Computed values

At the r²SCAN+U+rVV10 level, CsAgCo2Cl8 (P1) shows an electron DOS mass mde of 11 m_e, a Nc at 300 K of 9e+20 cm⁻³, a gap to the next-higher conduction band in the same spin channel of 0.07 eV, a hole effective mass of 10 m_e, an effective hole mass for density of states calculations of 9.5 m_e and an effective density of states in the valence band at 300 K of 7.4e+20 cm⁻³. At the r2SCAN level, Ti6FeIr (I4/mmm) (remark: metallic, and in good metals electrons carry most of the heat) shows a B/G ratio of 2.26, a compressional wave velocity of 5.41 km/s, a transverse sound velocity of 2.86 km/s, a Debye sound velocity vD of 3.19 km/s, a Debye temperature of 380 K and a κL,min of 0.99 W/m·K.